Computed values

* matlockite-type BiOI: vdW-DF-cx density 8.04 g/cm³, energy above competing phases -64 meV/atom [measured: density 7.922 g/cm³]
* Mo₃Rb₂Se₇ (space group #150): r²SCAN density 4.97 g/cm³, energy above competing phases 49 meV/atom, cohesive energy 3.85 eV/atom
* UOTe (space group #129): r²SCAN+rVV10 density 10.44 g/cm³, cohesive energy 6.20 eV/atom, states at Fermi level 0.17 per eV per atom [measured: density 10.55 g/cm³ (tetragonal)]
* NiMgSrH₄ (space group #198): r²SCAN density 3.57 g/cm³, energy above competing phases -55 meV/atom, cohesive energy 3.00 eV/atom
* defect chalcopyrite Al₂HgTe₄: r²SCAN density 5.51 g/cm³, energy above competing phases -24 meV/atom, cohesive energy 2.87 eV/atom [measured: density 5.81 g/cm³ (defect chalcopyrite, structure assignment marked uncertain)]
* VCrN₂ (space group #123): r²SCAN density 6.09 g/cm³, energy above competing phases 93 meV/atom, cohesive energy 5.45 eV/atom, states at Fermi level 0.46 per eV per atom
* K2CuAuCl6 (space group P21/c): r²SCAN+rVV10 density 3.66 g/cm³, energy above competing phases 8 meV/atom, cohesive energy 3.09 eV/atom
* TiCrNaO₄ (space group #11): LDA density 3.95 g/cm³